We ran DFT (PBEsol) on a (11$\bar{2}$0) slab of rhombohedral B$_2$NP in R3m, No. 160 (t$_{film}$ = 5.8 Å) (remark: doubtful: it includes the strain energy of another functional's geometry) and found that its specific surface energy is 0.2 J m⁻².
When a (100) slab of anhydrite (CaSO$_4$) in Cmcm, No. 63 (t$_{film}$ = 7.0 Å) is calculated with SevenNet-0 (machine-learned potential), the specific surface energy is 0.2 J m⁻².